Calculated properties

Task: estimate the PET-OMAD-S (machine-learned potential) result for C (space group Fd-3m) (at 9 GPa).
Answer: G_H 486.6 GPa, VRH Young's modulus 1079 GPa, elastic modulus C11 1008 GPa, elastic modulus C12 186.3 GPa, elastic modulus C44 544.8 GPa and ν_VRH 0.109
Measurements on C (cubic, Fd-3m) at ambient pressure find a C44 of 577.4 GPa (298 K). Measurements on C (diamond, Fd-3m) at ambient pressure find a shear modulus of 536 GPa (Voigt average of single-crystal constants), a Young's modulus of 1000 GPa (type IIa), a C11 of 1076 GPa (single crystal, 298 K, adiabatic), a C12 of 125.2 GPa and a Poisson's ratio of 0.07 (298 K).

Q: What does PBEsol give for OsTe2 (space group Pa-3)?
A: The G_H is 95.79 GPa, the VRH Young's modulus is 236.6 GPa, the elastic modulus C11 is 308.2 GPa, the elastic modulus C12 is 68.83 GPa, the elastic modulus C44 is 82.48 GPa and the ν_VRH is 0.235.

Task: estimate the PBEsol result for rock-salt BaSe (space group Fm-3m) (at 2 GPa).
Answer: G_H 24.85 GPa, VRH Young's modulus 63.79 GPa, elastic modulus C11 117.0 GPa, elastic modulus C12 15.17 GPa and elastic modulus C44 14.68 GPa

Q: What does PBEsol give for KBiS2 (space group R-3m)?
A: The G_H is 24.56 GPa, the VRH Young's modulus is 61.61 GPa, the elastic modulus C11 is 80.94 GPa, the elastic modulus C12 is 22.66 GPa and the elastic modulus C13 is 26.44 GPa.